DFT results

Calculations on a Ga atom (neighbours O at 1.86, 1.87, 1.90 and 1.99 Å; nearest metal Zn at 3.14 Å) in In-Ga-Zn oxide (amorphous, 3:1:1 metal atomic ratio) (no defects, quench #8) with r²SCAN (remark: not checked against measurements; a learned potential made the glass) yield a Ga 1s XPS binding energy shift (initial-state approximation) referenced to the mean of all Ga sites in the defect-free film of 0.02 eV. With RPBE, we obtain for a single Mn_ad on clean NiSi(010) (standard Pnma setting, b shorter than a and c) (remark: the same calculation in r2SCAN+rVV10 missed its lab check on metal adatoms; the thin slab distorts; the surface is metastable, as it has a lower form) an adatom adsorption energy E_ads (gas-phase atom as zero, negative if bound) of -3.407 eV. With RPBE ΔSCF on r²SCAN+rVV10 geometries, we obtain for a C atom (in C2H5; bonded to 2 H and C, and to 2 W of the surface) of the adsorbed product of the step ZnEt2 → ZnEt* + Et* on W(110), with half a layer of O in threefold hollows (2×1) (coverage 0.88 per nm²) (remark: not checked against measurements; the product may have lower forms) a C 1s core-level shift vs. C bonded to 3 H and C in gaseous DEZ (adsorbate-free surface work function added) of -1.67 eV. With rev-vdW-DF2, we obtain for the band of the bend of SiH bonded to two Si and Sn (the lower in wavenumber of 2 such; one mode per cell) at the reacting site after the step SiH4(g) → SiH3* + H* (at the two atoms of one dimer (bare Si and bare Sn)) on bare silicon (001) surface with a 2×1 reconstruction (in-plane cell area of 2.4 nm²) (remark: not checked against measurements; the product may have lower forms) an IR intensity per cell with the field normal to the surface of 0.3 km/mol.